r²SCAN+rVV10 gives monoclinic N₂TeS₂ (C2/m) a computed minimum direct band gap with spin-orbit coupling of 1.37 eV.
r2SCAN predicts that hexagonal SrGaSbO (P6₃mc) has a computed minimum direct band gap with spin-orbit coupling of 1.50 eV.
r²SCAN+rVV10 predicts that Rb2SeI2Cl4 (I4/m) has a computed minimum direct band gap with spin-orbit coupling of 1.71 eV.
r²SCAN+rVV10 gives trigonal BaInSb (P3m1) a computed minimum direct band gap with spin-orbit coupling of 0.64 eV.